According to r2SCAN+rVV10, NaAgPbCl4 [Imma, No. 74] has an electric field gradient Vzz at Pb of -7.21 ×10²¹ V/m² and a lead electric field gradient (EFG) asymmetry parameter of 0.84.

According to r2SCAN+U, In2Cr2F7 [Cmmm, No. 65] has an electric field gradient Vzz at In of -19.7 ×10²¹ V/m², an indium electric field gradient (EFG) asymmetry parameter of 0.40, an abs(CQ) for In of 367 MHz, an In NQR frequency ν_NQR (highest line) of 60.4 MHz, an electric field gradient Vzz at Cr of -10.0 ×10²¹ V/m² and a chromium electric field gradient (EFG) asymmetry parameter of 0.48.

According to r2SCAN+rVV10, NaSmSe2 [R-3m, No. 166] has an electric field gradient Vzz at Na of -0.04 ×10²¹ V/m², a sodium electric field gradient (EFG) asymmetry parameter of 0.00, an abs(CQ) for Na of 0.100 MHz, a Na NQR frequency ν_NQR (highest line) of 0.050 MHz, an electric field gradient Vzz at Se of -0.04 ×10²¹ V/m² and a selenium electric field gradient (EFG) asymmetry parameter of 0.00.

According to DFT-r2SCAN, LaRh2B2 [Fddd, No. 70] has an electric field gradient Vzz at La of 8.71 ×10²¹ V/m², a lanthanum electric field gradient (EFG) asymmetry parameter of 0.65, an abs(CQ) for La of 43.4 MHz, a La NQR frequency ν_NQR (highest line) of 8.88 MHz, an electric field gradient Vzz at Rh of 7.09 ×10²¹ V/m² and a rhodium electric field gradient (EFG) asymmetry parameter of 0.58.

At the r2SCAN+rVV10 level, RbAgSnCl6 [P-31c] shows an electric field gradient Vzz at Sn of -0.34 ×10²¹ V/m², a tin electric field gradient (EFG) asymmetry parameter of 0.00, an electric field gradient Vzz at Cl of 16.5 ×10²¹ V/m², a chlorine electric field gradient (EFG) asymmetry parameter of 0.34, an abs(CQ) for Cl of 32.7 MHz and a Cl NQR frequency ν_NQR (highest line) of 16.7 MHz.

At the r2SCAN+rVV10 level, In(O2)F4 [C2/m, No. 12] shows an electric field gradient Vzz at In of 2.40 ×10²¹ V/m², an indium electric field gradient (EFG) asymmetry parameter of 0.36, an abs(CQ) for In of 44.7 MHz, an In NQR frequency ν_NQR (highest line) of 7.38 MHz, an electric field gradient Vzz at O of -15.4 ×10²¹ V/m² and an oxygen electric field gradient (EFG) asymmetry parameter of 0.11.

At the DFT-r2SCAN level, Sc4HfIn5 [P4/mmm, No. 123] shows an electric field gradient Vzz at Hf of 14.8 ×10²¹ V/m², a hafnium electric field gradient (EFG) asymmetry parameter of 0.00, an abs(CQ) for Hf of 1208 MHz and a Hf NQR frequency ν_NQR (highest line) of 259 MHz.

According to DFT-r2SCAN, BaSrMg2In2 [P-3m1, No. 164] has an electric field gradient Vzz at In of 13.7 ×10²¹ V/m², an indium electric field gradient (EFG) asymmetry parameter of 0.00, an abs(CQ) for In of 255 MHz and an In NQR frequency ν_NQR (highest line) of 42.5 MHz.

At the DFT-r2SCAN level, ScIr4Al3 [P4/mmm, No. 123] shows an electric field gradient Vzz at Sc of 0.19 ×10²¹ V/m², a scandium electric field gradient (EFG) asymmetry parameter of 0.00, an abs(CQ) for Sc of 1.01 MHz and a Sc NQR frequency ν_NQR (highest line) of 0.216 MHz.

According to DFT-r2SCAN, Ca4InBi [P4/mmm, No. 123] has an electric field gradient Vzz at Ca of -1.76 ×10²¹ V/m², a calcium electric field gradient (EFG) asymmetry parameter of 0.59, an abs(CQ) for Ca of 1.74 MHz, a Ca NQR frequency ν_NQR (highest line) of 0.359 MHz, an electric field gradient Vzz at In of 3.55 ×10²¹ V/m² and an indium electric field gradient (EFG) asymmetry parameter of 0.00.

At the DFT-r2SCAN level, K2PbCdF6 [P21/c, No. 14] shows an electric field gradient Vzz at K of -1.36 ×10²¹ V/m², a potassium electric field gradient (EFG) asymmetry parameter of 0.66, an abs(CQ) for K of 1.98 MHz, a K NQR frequency ν_NQR (highest line) of 1.06 MHz, an electric field gradient Vzz at Pb of 3.68 ×10²¹ V/m² and a lead electric field gradient (EFG) asymmetry parameter of 0.59.

According to r2SCAN+rVV10, NiBi3 [Im-3, No. 204] has an electric field gradient Vzz at Ni of -1.25 ×10²¹ V/m², a nickel electric field gradient (EFG) asymmetry parameter of 0.00, an abs(CQ) for Ni of 4.91 MHz, a Ni NQR frequency ν_NQR (highest line) of 2.46 MHz, an electric field gradient Vzz at Bi of -26.2 ×10²¹ V/m² and a bismuth electric field gradient (EFG) asymmetry parameter of 0.51.

According to DFT-r2SCAN, Rb2GeSi3O9 [P63/m, No. 176] has an electric field gradient Vzz at Rb of 7.27 ×10²¹ V/m², a rubidium electric field gradient (EFG) asymmetry parameter of 0.00, an abs(CQ) for Rb of 23.5 MHz, a Rb NQR frequency ν_NQR (highest line) of 11.7 MHz, an electric field gradient Vzz at Ge of -1.48 ×10²¹ V/m² and a germanium electric field gradient (EFG) asymmetry parameter of 0.00.

According to r2SCAN+rVV10, LiScIn2I6 [R3] has an electric field gradient Vzz at Li of 0.009 ×10²¹ V/m², a lithium electric field gradient (EFG) asymmetry parameter of 0.00, an abs(CQ) for Li of 0.0085 MHz, a Li NQR frequency ν_NQR (highest line) of 0.0043 MHz, an electric field gradient Vzz at Sc of 0.25 ×10²¹ V/m² and a scandium electric field gradient (EFG) asymmetry parameter of 0.00.

According to r2SCAN+rVV10, C10H11Br3N4NiO [P-1, No. 2] has an electric field gradient Vzz at Ni of 5.31 ×10²¹ V/m², a nickel electric field gradient (EFG) asymmetry parameter of 0.14, an abs(CQ) for Ni of 20.8 MHz, a Ni NQR frequency ν_NQR (highest line) of 10.4 MHz, an electric field gradient Vzz at O of -14.7 ×10²¹ V/m² and an oxygen electric field gradient (EFG) asymmetry parameter of 0.66.

According to r2SCAN+rVV10, Cs3Cd2SnCl9 [P-3m1] has an electric field gradient Vzz at Cd of 0.28 ×10²¹ V/m², a cadmium electric field gradient (EFG) asymmetry parameter of 0.00, an electric field gradient Vzz at Sn of 0.125 ×10²¹ V/m² and a tin electric field gradient (EFG) asymmetry parameter of 0.00.